First-principles data

formula; space group; system; method; remark; result
tetragonal Cr1 V5 W2; I4/mmm, no. 139; Mo(Cr) center, on 1 of 4 sublattice sites; DFT-r2SCAN; -; "unit cell dimension a 4.273 angstrom; unit-cell parameter c 12.04 angstrom; doped-site bond distance d_avg, averaged over the 8 nearest neighbours 2.615 angstrom; relative change in mean atomic volume 0.979 %"
monoclinic Ca3 Cu1 Pd1; P2₁/m, no. 11; (010) face, film 8.3 angstroms in thickness; HSE12s+SOC; -; vacuum work function 3.0 eV
triclinic Al4 Ga4 N1 P7; P1, no. 1; Pb(Ga) center (site 3 of 4), on 1 of 8 sublattice sites; DFT-r2SCAN; doubtful: the moment doesn't fit the electron count, so bands are partly filled on this k-mesh; "calculated largest energy gap near the Fermi level 0.650 eV; calculated ε(lowest unoccupied) − ε(highest occupied) 0.000 eV"
tetragonal Ag2 Ca1 S4 Sn1; I-42m, no. 121; N(S) center, on 1 of 16 sublattice sites; DFT-HSE06; doubtful: it relaxed to a cell whose proportions differ from the given one's by over 8%; "calculated largest energy gap near the Fermi level 1.200 eV; calculated ε(lowest unoccupied) − ε(highest occupied) 1.200 eV; total magnetic moment per cell 1 μB; largest on-site spin moment 0.613 μB"